Computed values

Task: estimate the HSE06 on r2SCAN geometries result for an O atom (of a hydroxyl; neighbours Zn at 1.94 Å (which has 4 O), In at 2.06 Å (3 O); H at 1.015 Å; 1.01 Å from the defect) at interstitial H (charge -1; as a hydroxyl; nearest metals Zn at 2.2 Å, Zn at 2.3 Å, In at 2.5 Å, Zn at 2.7 Å and Zn at 2.9 Å) in In-Ga-Zn oxide (amorphous, 1:1:4 metal atomic ratio) (remark: such values missed their lab check; a learned potential made the glass; metals trap two of the electrons, and in HSE06 such forms are almost never as stable as charge +1; includes a lasting rearrangement of the glass).
Answer: quadrupole coupling C_Q of ¹⁷O 5.11 MHz and field-gradient asymmetry η 0.25